Computed values

compound & space group & system & theory & remark & result \\
\hline
H₂ on the (111) surface of molybdenum & - & - & optB88-vdW//rev-vdW-DF2 & the same calculation in rev-vdW-DF2 missed its lab check on binding energies & harmonic free energy of adsorption at 10 Pa (200 °C) 0.76 eV; harmonic free energy of adsorption at 10 Pa (300 °C) 0.95 eV; harmonic free energy of adsorption at 10 Pa (400 °C) 1.14 eV \\
LiNbO3 & R3c & LiNbO3-type structure, in shear on (0001) along [1-100], other stresses relaxed & r²SCAN & - & strain normal to the plane (at 15% shear strain) 1.8 %; strain normal to the plane (at 15.8% shear strain) 2.0 %; strain normal to the plane (at 16.6% shear strain) 2.3 %; strain normal to the plane (at 17.5% shear strain) 2.5 % \\
rutile SnO2 & P42/mnm & interstitial F & HSE & a lower state may be missing; a further charge may be stable; this method missed its lab check & lowest stable charge -1 e \\
4H-SiC & - & Hᵢ–P_C pair, 4H polytype, charge 0, Cs symmetry & HSE06 at r²SCAN's lattice & - & bond length H-Si (the shortest at the defect) 1.544 Å \\
a-InGaZnO (In:Ga:Zn = 2:1:2) & - & O atom (bonded to 2 In, 1 Ga and 1 Zn; 3.92 Å from the defect) at interstitial H (charge -1; as H on metal; nearest metals Zn at 1.8 Å, In at 1.8 Å, Zn at 3.0 Å, Ga at 3.0 Å and In at 3.0 Å) & HSE06 on r²SCAN geometries & such values missed their lab check; a learned potential made the glass; usually not the lowest form at this charge; includes a lasting rearrangement of the glass; the sign means little, as η is near 1 & quadrupole coupling C_Q of ¹⁷O -2.71 MHz \\
gas-phase reaction HfCl3(O2CH) → HfHCl3 + CO2 & - & - & CCSD(T)//PBE0-D3(BJ) & not checked against measurements & activation enthalpy at 298 K (one step) 185.2 kJ/mol \\
Si & - & Feᵢ–Ga_Si pair, charge 0, spin 3/2, about C3v symmetry, nucleus: Si with 4 Si at 2.34 to 2.36 Å, 4.79 Å from the atom with the most spin, mean of 3 alike & HSE & the isotropic part lacks core polarization & principal ²⁹Si hyperfine value (smallest in size) 2.54 MHz; principal ²⁹Si hyperfine value (middle in size) 3.16 MHz; principal ²⁹Si hyperfine value (largest in size) 3.26 MHz \\
Si_Ta in Al₃Ta(110) (Al-terminated, site depth 4.0 Å) & - & Si relaxes off the site & r²SCAN+rVV10 on rescaled rev-vdW-DF2 geometries & the same calculation in rev-vdW-DF2 missed its lab check on pure metals & substitution energy (Si taken from solid Si, Ta returned to solid Ta) 2.76 eV \\
GaN & - & V_N–As_N pair, charge 0, spin 1/2, about Cs symmetry, nucleus: Ga with 4 N at 1.94 to 1.95 Å, 3.2 Å from the atom with the most spin, mean of 2 alike & DD-PBE0 on HSE06 geometries & the isotropic part lacks core polarization & isotropic ⁶⁹Ga hyperfine coupling a 44.8 MHz; axial ⁶⁹Ga hyperfine coupling b (A∥ = a + 2b) 2.23 MHz \\
sinoite (Si₂N₂O) & - & Ni_Si, in its lowest form at each charge & HSE & the supercell may bias an open shell's anisotropy; not checked against measurements & slope of the formation energy with tensile biaxial strain in the (001) plane (charge -2, Fermi level at the valence band top) -229 meV/%; slope of the formation energy with tensile strain under uniaxial stress along [100] (charge -2, Fermi level at the valence band top) -131 meV/% \\
amorphous In-Ga-Zn oxide (In:Ga:Zn = 3:1:2) & - & 12 Ga atoms, defect-free, quenched sample 1 & HSE06 on r²SCAN geometries & such values missed their lab check; a learned potential made the glass & mean size of the quadrupole coupling C_Q of ⁷¹Ga (over all) 15.8 MHz; mean size of the quadrupole coupling C_Q of ⁷¹Ga (over the 9 bonded to 4 O) 15.2 MHz; mean size of the quadrupole coupling C_Q of ⁷¹Ga (over the 3 bonded to 5 O) 17.6 MHz \\
zincblende Si₀.₅Ge₀.₅ & F4̄3m & Oᵢ–V_Ge pair, an ordered alloy, charge 0, atom: Si with 1 O at 1.69 Å and 3 Ge at 2.39 to 2.53 Å, 1.7 Å from the defect & PBEsol ΔSCF on r²SCAN geometries & such values missed their lab check; one k-point can split like atoms by about 0.3 eV; the frozen core may make Si's shifts 10 to 20% too large; less sure, as charge may have moved towards the hole & core-level Si 2p binding-energy shift (relative to the perfect crystal) 0.91 eV \\
InMe3 adsorbed on Ru(0001), with a quarter layer of O in hcp hollows (2×2) & - & coverage 0.99 per nm², intact & rev-vdW-DF2 & not checked against measurements; at best metastable, as a reacted form is lower in r2SCAN+rVV10 & adsorption energy (negative if bound) -1.11 eV \\
gas-phase dissociative electron attachment e⁻ + HiPr-fmd → CH3CHNHCHNCH(CH3)2 + CH3⁻ & - & parent molecule: N,N'-diisopropylformamidine & ωB97M-V//ωB97X-D3(BJ) & not checked against measurements & thermochemical threshold energy at 0 K 3.42 eV \\
Al(Me-amd)(CH3)2 adsorbed on Cu(111) & - & Me-amd: N,N'-dimethylacetamidinate & rev-vdW-DF2 & - & zero-point energy change on adsorption 0.04 eV; net Bader charge on the adsorbate 0.06 e; work function change on adsorption (one adsorbate per 0.9 nm²) -1.20 eV; highest harmonic wavenumber of the adsorbate 3079 cm-1 \\
CH₃CHCH_ad → CH₂CHCH_ad + H_ad on δ-Ni₂Si (100) (Ni-terminated, axes b < a < c) & - & - & harmonic transition-state theory on optB88-vdW//rev-vdW-DF2 & the same calculation in rev-vdW-DF2 missed its lab check on barriers & log10 of the forward rate constant in s⁻¹ (200 °C) 3.5; log10 of the forward rate constant in s⁻¹ (300 °C) 5.0; log10 of the forward rate constant in s⁻¹ (400 °C) 6.1; log10 of the backward rate constant in s⁻¹ (300 °C, per site at unit coverages) 8.5 \\
a-InGaZnO (In:Ga:Zn = 2:2:1) & - & Zn atom (bonded to 4 O at 1.87 to 2.03 Å), defect-free, quenched sample 1 & LAK on r²SCAN geometries & such values missed their lab check; a learned potential made the glass & quadrupole coupling C_Q of ⁶⁷Zn -29.2 MHz \\
[RhCl(H₂O)₅]2+ cation in aqueous media & - & octahedral, singlet & ωB97M-V/SMD//B3LYP-D4 with no outer waters & - & HOMO energy -10.592 eV; LUMO energy (may be a diffuse state) -0.881 eV; continuum solvation energy -987.4 kJ/mol; dipole moment (about the center of mass) 10.49 D \\
a-InGaZnO (In:Ga:Zn = 1:1:2) & - & O atom (bonded to 2 In and 2 Zn; 3.09 Å from the defect) at an O vacancy (charge 0; the missing O was bonded to 1 In and 3 Zn; nearest metals In at 1.6 Å, Zn at 1.8 Å, Zn at 2.3 Å, Zn at 2.4 Å and Ga at 3.6 Å) & r²SCAN & not checked against measurements; a learned potential made the glass; with the core hole its sign may differ & initial-state O 1s binding-energy shift (relative to its element's mean in the defect-free film) -0.15 eV; initial-state O 1s binding-energy shift (relative to the same atom without the defect) 0.01 eV \\
step in which adsorbed AlH(CH₃)₂Br and adsorbed TiBr₃ react to give adsorbed Ti(CH₃)Br₃ and adsorbed AlH(CH₃)Br on Al-terminated Al₃Ti(110) & - & - & RPBE//rev-vdW-DF2 & this method puts whole depositions too far uphill; the program warned about an electronic state & reaction energy (each species adsorbed separately) -0.31 eV \\
the gas-phase dissociative electron attachment e⁻ + NbF5(OH2) → NbF5⁻ + H2O & - & - & B2GP-PLYP-D3(BJ)//ωB97X-D3(BJ) & not checked against measurements & thermochemical threshold energy at 0 K -1.05 eV \\
the aqueous cleavage of the Si-N bond of Si(NH2)3-N(SiH3)2 (a cluster model of silicon nitride) by H2SO4 & - & 3 further explicit waters, etchant at 1 mol/L, its parts already together, associative path & ωB97M-V/C-PCM//B3LYP-D4 & this method missed its lab check; probably overstates the barrier, as another protonated group would leave first; ωB97M-V's Si-N barriers are far below those from measured etch rates & Gibbs energy barrier at 25 °C (largest rise from the reactants or any minimum reached first) 87.0 kJ/mol; log10 of the Eyring rate per bond in s⁻¹ (25 °C, 1 mol/L of preassociated etchant) -2.5 \\
TiO₂ with an amorphous structure & - & reaction Ti-O + H2 → Ti-H + H-O of one molecule with one Ti-O bond, at one 1.83 Å bond picked for a low transition state, with the attacked Ti bonded to 6 O, and the leaving O to 2 Ti at an angle of 146° to the bond & r²SCAN on r²SCAN+rVV10 geometries & the same calculation in r2SCAN+rVV10 missed its lab check on reaction energies; a learned potential made the glass; other bonds change too; the search is unsure in glasses with a metal; reducing the cations instead may be far more favourable; the attacked bond doesn't fully break & reaction energy (from the free gas and the empty glass, negative if favourable) 0.91 eV \\
amorphous Ta₂O₅ surface with an OH density of 4.7 nm⁻² & - & reaction O-H* + Ru(chd)(CO)3 → O-Ru(CO)3(chd·H)* (Ru(chd)(CO)3 = tricarbonyl(1,3-cyclohexadiene)ruthenium), 1.27 nm² cell, gas at 10 Pa & transition-state theory on ωB97M-V//r²SCAN+rVV10 & r2SCAN+rVV10 missed its lab check on sticking probabilities; one patch of a glass that a learned potential made; the slab has a lower form; with estimated vibrations & Arrhenius activation energy of the reaction from the adsorbed state (250 °C) 1.31 eV; log10 of the rate constant of the reaction from the adsorbed state in s⁻¹ (250 °C) -1.0; log10 of the forward rate per site in s⁻¹, ignoring the reverse reaction (250 °C) -5.2 \\